Computed values

Boltzmann equation in PET-OMat, on a structure that the potential relaxed and DFT didn't predicts that Mg4VO5 in R-3m (temperature: 300) has a phonon MFP at 50% of cumulative κ_L at 300 K from the Boltzmann transport equation with an MLIP of 15.0 nm, a MLIP lattice thermal conductivity in the a direction at 300 K from the phonon BTE of 20.21 W/m-K, a phononic thermal conductivity κ_ph parallel to the crystallographic b axis at 300 K from the BTE with a machine learning potential (MLP) of 20.21 W/m-K and a MLIP-based BTE lattice thermal conductivity along c at 300 K of 14.77 W/m-K.
HSE gives Si7P8 in C2/m a calculated band gap E_g of 2.09 eV.
r²SCAN predicts that Li3BaYCd2Sb4 in P3m1 has a theoretical density of 5.39 g/cm^3, a formation energy with respect to competing phases of 52 meV per atom and an E_coh of 2.91 eV/atom.
GGA-PBEsol gives YbMg5Pd in Cmcm a compression modulus of 46 GPa.
Boltzmann equation in r2SCAN+U predicts that VO2(M1) in P21/c (temperature: 300) has a mean relative phonon linewidth at 300 K (BTE, r2SCAN+U) of 4.14 % and a proportion of κ_lat due to intermode phonon tunnelling at 300 K (Boltzmann transport, r²SCAN+U) of 18.56 %.
r²SCAN predicts that Tc7H in R-3 has an E_f of 0.07 eV/atom.
r2SCAN+rVV10 predicts that the (110) surface of ordered BeTe0.25Se0.75 in I-42m has a surface formation energy of 0.65 J/m².
r2SCAN+rVV10 gives the (013) surface of CdGa3SnP5 in P1 a surface formation energy of 0.95 J/m².
r2SCAN+U predicts that CaCrO4 in I41/amd has a shear modulus of 31 GPa and a tensile modulus of 83 GPa.
r2SCAN with the coupling to phonons gives Nb6GaGe in Pm-3 a linear specific heat coefficient at the r2SCAN level of 94.30 mJ/(mol K²).
r²SCAN predicts that ZrV2O7 in Pa-3 has an electronic contribution to the dielectric constant from r2SCAN of 3.86.
r²SCAN gives Sc8O7N in R-3m a magnetic moment per atom of 0.00 μ_B/atom.
an independent-particle absorption spectrum (r2SCAN+rVV10, shifted to HSE06's gap) gives Nb2I5Br in Pmmn (gap: HSE06, wavelength: 589, thickness: 30) a calculated optical absorption edge minus bandgap of 0.18 eV, a refractive index n (λ = 589 nm) of 1.97 and a birefringence at a wavelength of 589 nm of 0.887.
r²SCAN predicts that HgS2 in C2/c has a compression modulus of 17 GPa.
r2SCAN+rVV10 predicts that Ba2Mg2TiP4 in P42/mcm has an E_f of -1.12 eV/atom.
HSE predicts that Na2MgCd3Al2Te8 in P1 has an E_f of -0.74 eV/atom.
phonons alone in r2SCAN, at 300 K gives LaZnAl3 in I4mm (spin-orbit: if heavy) a resistivity due to phonon scattering at 300 K, calculated with the r2SCAN functional and any correction for spin-orbit interaction of 25.68 uOhm cm and a 300 K mean free path of conduction electrons of 11.1 nm.
HSE gives FeB2O4 in I-4 an ion-clamped dielectric constant of 3.35, a frequency of the lowest-lying optic mode at the zone centre of 167 cm⁻¹, a highest zone-centre vibrational frequency including the LO shift of 1203 cm⁻¹ and a wavenumber span over which the real part of the dielectric function ε_1 is negative, within 770 to 1250 cm⁻¹ of 190 cm⁻¹.
r²SCAN predicts that the (110) surface of Mg5Ag2Sb4 in I-4 has a surface formation energy of 0.51 J/m².
r²SCAN gives the (111) surface of NbZn2Ga in P4/mmm a surface formation energy of 1.72 J/m².
r2SCAN+rVV10 predicts that ordered Sn0.5Ge0.5Te in Pm has a maximum directional lattice thermal conductivity at 300 K from the Boltzmann transport equation with r2SCAN of 2.93 W/m-K.
the Boltzmann equation for a metal (r2SCAN, scaled by Ziman's formula, with PBEsol's spin-orbit correction) predicts that LaInBi2 in P21/m (spin-orbit: if heavy) has a Ziman resistivity ρ_e-ph at T = 77 K (r²SCAN plus SOC correction, if any) of 11.03 uOhm cm.
r²SCAN predicts that TiVN2 in R-3m has a shear modulus of 193 GPa and a tensile modulus of 468 GPa.
rev-vdW-DF2 gives MgH2 in Cmce an E_f of -0.17 eV/atom. Experiment gives MgH2 (P42/mnm) a formation enthalpy of -75.3 kJ/mol (298.15 K).